r2SCAN+rVV10 and r2SCAN predicts that ordered Cd₀.₈Zn₀.₂Se (space group #160) has a largest longitudinal e of 0.21 C/m², a largest longitudinal d of 4.6 pC/N, a largest shear d of 8.2 pC/N, a size of hydrostatic d of 0.5 pC/N, a largest longitudinal g of 50.9 mV m/N and a largest thickness coupling k2 of 0.6 %.
DFT-r2SCAN gives Cs₃Ta(O₂)₄ (space group #121) a largest longitudinal e of 0.12 C/m², a largest longitudinal d of 7.0 pC/N, a largest shear d of 23.5 pC/N, a size of hydrostatic d of 0.0 pC/N, a largest longitudinal g of 97.3 mV m/N and a largest thickness coupling k2 of 0.5 %.
DFT-r2SCAN predicts that HfTa(PO₄)₃ (space group #161) has a largest longitudinal e of 0.05 C/m², a largest longitudinal d of 1.8 pC/N, a largest shear d of 2.1 pC/N, a size of hydrostatic d of 0.4 pC/N, a largest longitudinal g of 22.7 mV m/N and a largest thickness coupling k2 of 0.0 %.
r2SCAN and PBEsol+U gives Cu2FeSnS4 (space group I-42m) a largest longitudinal e of 0.09 C/m², a largest longitudinal d of 1.0 pC/N, a largest shear d of 2.1 pC/N, a size of hydrostatic d of 0.0 pC/N, a largest longitudinal g of 8.6 mV m/N and a largest thickness coupling k2 of 0.0 %.